Simulation summary

| formula | symmetry | system | method | remark | result |
|---|---|---|---|---|---|
| In5 Ni1 Yb1 | P4/mmm, No. 123 | - | DFT (PBEsol) | 4f levels left out | calculated band gap 0.0 eV |
| Mo1 Nb1 W5 | Fmm2, No. 42 | +2.25% biaxial strain in the (001) plane | DFT (PBEsol) | - | density of states within about 0.2 eV of the Fermi level 0.448 states/eV per atom; energy relative to the unstrained cell 23.47 meV/atom; mean in-plane stress, positive in tension 10.05 GPa |
| Ba1 Cu4 P2 | R3̄m, No. 166 | -3% biaxial strain in the (0001) plane | DFT-LDA | - | calculated band gap 0.0 eV |
| Mg5PdIn2 | I4/mmm | +1% biaxial strain in the (001) plane, other dimensions held | mBEEF | doubtful | density of states within about 0.2 eV of the Fermi level 0.320 states/eV per atom |
| Al1 As1 Au3 Sb1 | P2₁/m, No. 11 | - | DFT (PBEsol) | - | mean distance from the As site to its 12 nearest neighbours 3.178 Å |
| Ca2 Cd1 Ge3 Pt4 | P4̄m2, No. 115 | - | DFT (r2SCAN) | - | density 10.18 g/cm³; mean distance to the nearest neighbour 2.639 Å; lattice constant a 4.284 Å; lattice constant c 10.58 Å; mean distance from the Cd site to its 4 nearest neighbours 2.659 Å |
| Nb4 P5 | I4/m, No. 87 | - | MACE-MPA-0 (machine-learned potential) | - | lowest optical phonon at the zone centre (negative if imaginary) 51.36 cm⁻¹ |
| Cr1 Ga1 Ir1 Ru1 | R3m, No. 160 | +2% uniaxial strain along [1-100] | DFT (r2SCAN) | - | magnetic moment 0.0 μB per atom |